Ir(111), with a quarter layer of O in fcc hollows (2×2), surface Ir atom (bonded to O and 9 Ir, and to Hf of the adsorbate; 1.3 Å below the adsorbate-free surface's top heavy atom) beside intact adsorbed Hf(NMe2)4, coverage 0.98 per nm² / r2SCAN+rVV10 / bond length Ir-O: 2.12 Å / shortest bond length Ir-Ir: 2.61 Å / longest bond length Ir-Ir: 2.85 Å / bond length Ir-Hf (to the adsorbate): 2.79 Å